formula & space group & case & functional & result \\
\hline
Co$_{2}$GaSc$_{3}$ & P4/mmm & spins antiparallel between neighbouring (110) planes & BEEF-vdW & atomic volume 16.5 Å3/atom \\
Hg$_{2}$Mg$_{2}$SSe$_{3}$ & P3m1 & - & r2SCAN meta-GGA & ΔH$_{f}$ -0.85 eV/atom \\
PRuTa & Pnma & - & r2SCAN meta-GGA & DOS near E$_{F}$ (about ±0.4 eV) 0.302 states/eV per atom \\
FeGaI$_{6}$ & Cm & - & DFT-LDA & computed energy band gap 0.37 eV \\
CuNi$_{2}$Sn$_{2}$ & P3m1 & - & GGA-PBEsol & atomic volume 15.5 Å3/atom \\
C$_{5}$H$_{10}$F$_{6}$N$_{2}$O$_{4}$Se$_{2}$ & P2$_{1}$/c & - & r²SCAN-L & m$_{e}$* 7.65 m_0 \\
CePt$_{2}$Zn$_{3}$ & P6/mmm & - & MACE-MPA-0 (machine-learned potential) & C44 44.44 GPa; VRH Poisson's ratio 0.322; longitudinal wave velocity of the polycrystalline aggregate 3.881 km s⁻¹; polycrystalline transverse sound velocity 1.990 km s⁻¹; Debye temperature Θ$_{D}$ from the average sound velocity 254.0 K \\
C$_{2}$LiMnO$_{6}$ & R$\bar{3}$ & - & PBEsol+SOC & DOS near E$_{F}$ (about ±0.2 eV) 0.536 states/eV per atom; largest single-site spin moment (m$_{max}$) 3.688 μB; highest atom-resolved orbital moment m$_{L}$ in absolute value 0.016 μB \\